{"compound": "reaction Ru(tmm)(CO)3* → Ru(tmm)(CO)2* + CO* on Ru(10-15) precovered with 8.9 O per nm²", "system": "1.69 nm² cell, tmm: trimethylenemethane", "method": "harmonic transition-state theory on optB88-vdW//rev-vdW-DF2", "remark": "the same calculation in rev-vdW-DF2 missed its lab check on clean surfaces' barriers; the layer has a lower arrangement that the search missed; the barrier may be far too high, as the path may not begin at the reactant's lowest pose; the layer rearranges into a higher form than its reference, and a lower one may exist; the search may have missed a lower arrangement of the layer; may be too fast, as any rise to the separated fragments isn't counted", "log10(sr) at 300 °C, with sr the reactive sticking coefficient without blocking by the layer": 0.0}
{"compound": "Si(111) capped by a monolayer of Cl, one on each topmost Si", "system": "etch step (*Si)3SiCl + H(g) → (*Si)2SiHCl + *Si• (H• breaking the Si-Si back bond), 1.15 nm^2 surface supercell", "method": "RPBE//r²SCAN+rVV10", "remark": "not checked against measurements", "E_ads of the reactant prior to reaction (more negative = stronger binding) [eV]": 0.07, "reaction energy from the separated reactants to the product [eV]": -0.31}
{"compound": "amorphous MgAl2O4", "system": "one H2O molecule", "method": "PBE0-D3(BJ) on r²SCAN+rVV10 geometries", "remark": "not checked against measurements; a learned potential made the glass; for the intact gas, which may also react with the glass", "median over 5 cells of the minimum solution energy (relative to the free gas, negative if bound) [eV]": -0.61}
{"compound": "tetragonal perovskite barium metatitanate", "system": "Ir(Ba) center", "method": "r²SCAN", "remark": "the perfect host is probably unstable at 0 K", "Ir–O nearest-neighbour bond length for charge -1 [angstrom]": 2.06, "Ir dopant offset from the lattice site at q = -1 [angstrom]": 1.67}
{"compound": "wurtzite-type AlN with beryllium substituted on 8.33% and zirconium on 8.33% of the cation sites", "system": "zero stress, single Al40Be4Zr4N48 SQS, homogeneous polarization switching via the nonpolar h-BN-like phase", "method": "PBEsol", "remark": "not checked against measurements", "energy barrier to polarisation reversal, ΔEb [meV per formula unit]": 145.4, "energy difference between the reversed and initial states at fixed dopant positions [meV per formula unit]": -5.1, "spontaneous polarisation along c, taken as half the switched charge [μC/cm2]": 125.2}
{"compound": "NiSi(010) (clean surface, Pnma indexing, b = shortest axis)", "system": "C atom (bonded to H and 2 C; one of 2 alike) of intact adsorbed RuCp2, areal coverage of 0.89 per square nanometer", "method": "RPBE ΔSCF on r²SCAN+rVV10 geometries", "remark": "its lab check passed, but had no case like this; the thin slab distorts; the surface is metastable, as it has a lower form; partly dissociated, with a bond stretched by over 18%", "BE(C 1s) relative to the Fermi edge with single-line experimental calibration [eV]": 284.16}
{"compound": "4H-SiC", "space_group": "P63mc", "system": "B on Si's site next to P on Si's site, 4H polytype, charge 0, Cs symmetry, local vibrational mode: the 3rd highest of 3 found about its light atoms, in a phonon gap", "method": "r²SCAN", "remark": "its lab check passed, but had no case like this; the defect has a further local mode, which wasn't calculated", "¹¹B→¹⁰B isotope shift of the harmonic frequency for the defect's B atom [cm⁻¹]": 7.0}
{"compound": "MoOCl4/Si3H8 thermal ALD of MoSi2 on Mo/Si-terminated tetragonal MoSi2(110)", "system": "doses: 10 Pa for 2 s then 100 Pa for 10 s, with 5 s purges", "method": "a mean-field microkinetic model on RPBE//rev-vdW-DF2 (worse than guessing on published processes)", "remark": "this model missed its lab check; some by-products' volatility is assumed; no growth of MoSi2; that may be false, as this functional puts deposition too far uphill; the amount may depend on the film's assumed reach", "net Mo loading per cycle at T = 200 °C [atoms/nm²]": 0.00, "net Si loading per cycle at T = 200 °C [atoms/nm²]": 0.00}